Calculated properties

MgLa$_{2}$Au$_{3}$Ga$_{4}$ in P-4m2, #115, neutral interstitial C (C$_\text{i}$), 30-atom cell, from the pure elements; PET-MAD-S 1.6 (machine-learned potential); formation energy E$_{f}$: 1.98 eV
Co$_{2}$Pt$_{3}$(110) in I4/mmm, #139, 7.6 Å film; MACE-MPA-0 (machine-learned potential); surface energy per unit area: 2.08 J/m2
Nb$_{2}$Mn$_{3}$Pt in R-3m, #166, Pt-site Zn (Zn$_\text{Pt}$), 1 in 4; mBEEF (remark: doubtful: it includes the strain energy of another functional's geometry); energy of substitution: 1.40 eV
AgZnGaTe$_{3}$ in Cm, #8; MACE-MPA-0+D3(BJ) (machine-learned potential); bulk modulus K: 46 GPa
rhombohedral barium titanium oxide in R3m, #160, Ti-site Co (Co$_\text{Ti}$), 1 in 9; r²SCAN+rVV10; total spin magnetic moment of the cell: 5 μ_B; maximum atom-resolved spin moment: 3.110 μ_B
Mg3MoN3 in Cmcm; DFT (PBEsol) (remark: without LO-TO splitting); highest-frequency Γ mode without LO–TO splitting: 784 cm⁻¹
ZrTiN2 in P4mm, neutral N vacancy (site 4 of 6), 48-atom cell, from the pure elements; PET-OMat-S (machine-learned potential); formation energy E$_{f}$: 3.30 eV
Sc2BiSe in R-3m, (10-10) surface, 6.9 Å film; HSE06 hybrid DFT; E$_{vac}$ − E$_{F}$: 3.87 eV
Bi$_{2}$Te$_{2}$Se(001) in P2$_{1}$/m, #11, 11.9 Å film; SG4; calculated E$_{g}$^dir: 0.433 eV; vs measured: bulk Bi2Te2Se (R-3m): band gap = 0.3 eV
AuAg$_{12}$Sn$_{3}$ in Amm2, #38, neutral Ag monovacancy (V$_\text{Ag}$) (site 2 of 7), 32-atom cell; DFT (PBEsol); DOS near E$_{F}$ (about ±0.4 eV): 0.301 states/eV per atom
Rh$_{2}$NiAl$_{3}$ in P4/mmm, #123, neutral Al monovacancy (V$_\text{Al}$) (14-fold site), 24-atom cell; r2SCAN meta-GGA; DOS near E$_{F}$ (about ±0.4 eV): 0.307 states/eV per atom
Cd8SeSTe6 in Pm; PBEsol+D3(BJ) (remark: doubtful: it includes the strain energy of another functional's geometry); formation energy referenced to the R3m phases of Cd$_{4}$STe$_{3}$ and Cd$_{4}$SeTe$_{3}$: -0.811 meV per atom
ScTe in P63/mmc, (11-20) surface, 10.2 Å film; HSE06 hybrid DFT; DOS near E$_{F}$ (about ±0.4 eV): 0.574 states/eV per atom
Ba$_{2}$AuCuAs$_{2}$(11-20) in P-6m2, #187, 4.4 Å film; SG4; valence band maximum below the vacuum level: 2.95 eV
L12 TiPd$_{3}$, Ti-site W (W$_\text{Ti}$), 1 in 8; optB88-vdW (remark: doubtful: it includes the strain energy of another functional's geometry); energy of substitution: 3.31 eV
NbWPd$_{2}$Si$_{2}$(010) in P2$_{1}$/m, #11, 7.4 Å film; r²SCAN+SOC (remark: doubtful: it includes the strain energy of another functional's geometry); surface energy per unit area: 2.31 J/m2